Calculated properties

Cr6AlP (Pm-3) was studied in PBEsol+DMFT, where its largest paramagnetic-state d-shell local moment at long times equals 0.111 Bohr magnetons, its largest instantaneous d-shell moment m_inst equals 1.939 Bohr magnetons and its quasiparticle mass enhancement 1/Z equals 1.251.
Within SevenNet-0 (machine-learned potential), CdMg7S6Se2 (P3m1) (+1% biaxial strain in the (0001) plane) is found to have a cell volume per atom of 24.7 A^3/atom.
Co2Rh2NiAg (Amm2) (on the lattice of Co2Cu2NiAg) was studied in r2SCAN, where its magnetization M equals 1.04 μB per atom.
Within r2SCAN, NbW5Mo (Fmm2) (+2% biaxial strain in the (010) plane, other dimensions held) is found to have an avg. NN distance rNN of 2.772 Å, a shortest W nearest-neighbour distance of 2.772 Å and a longest W bond length in the first coordination shell of 3.282 Å.
Cu2ZnSiS3Te (Cc) was studied in B1WC, where its calculated energy band gap equals 1.09 eV.
Ba2Li2HfS5 (C2/m) was studied in PBEsol, where its Hill-averaged shear modulus GH equals 26.82 GPa, its Young's modulus (Voigt–Reuss–Hill average) equals 67.38 GPa, its Poisson's ratio νH in the Hill approximation equals 0.256, its longitudinal acoustic velocity (polycrystalline average) equals 4.200 km s⁻¹ and its isotropic aggregate VS equals 2.405 km s⁻¹.
CdHgZn2S4 (I-42m) (-2% uniaxial strain along [001]) was studied in Stillinger-Weber (force field), where its energy relative to the unstrained structure equals 1.907 meV/atom and its σ_uniaxial (tensile > 0) equals -1.355 GPa.
Within HSE06, LaNiBi2 (P4/nmm) is found to have a DOS near EF (about ±0.2 eV) of 0.478 states/eV per atom.
Within PBEsol+U, MgMnF6 (Fm-3m) (spins 90° spiral) is found to have a magnetization M of 0.00 μB per atom.
AlCo3 (Pm-3m) (+3% biaxial strain in the (001) plane, other dimensions held) was studied in LDA, where its magnetization M equals 0.94 μB per atom.
CoNi6AgAl8 (Cmmm) was studied in PBEsol, where its cell volume per atom equals 12.2 A^3/atom.
Cs4Pd2Te3Se (C2/m) (Cm order with 0% unlike pairs) was studied in PBEsol, where its calculated energy band gap equals 1.02 eV.
YSc3Pd8Cu4 (Immm) (-1.5% uniaxial strain along [001]) was studied in PBEsol, where its DOS near EF (about ±0.4 eV) equals 0.334 states/eV per atom, its energy relative to the unstrained structure equals 1.856 meV/atom and its σ_uniaxial (tensile > 0) equals -2.459 GPa.
BaIn2 (P6/mmm) was studied in SevenNet-l3i5 (machine-learned potential), where its cell volume per atom equals 34.7 A^3/atom.
Within rev-vdW-DF2, ZrHfSnSe6 (P3m1) is found to have a ΔHf of -1.01 eV/atom.
Within MACE-MPA-0 (machine-learned potential), Pd3Au3In2 (Pmmm) (-1.5% uniaxial strain along [001], other dimensions held) is found to have an energy relative to the unstrained structure of 1.947 meV/atom and a σ_uniaxial (tensile > 0) of -2.410 GPa.